Computed values

Task: estimate the DFT-r2SCAN result for Ti6PdAu (space group No. 200).
Answer: magnetic moment 0.00 μB per atom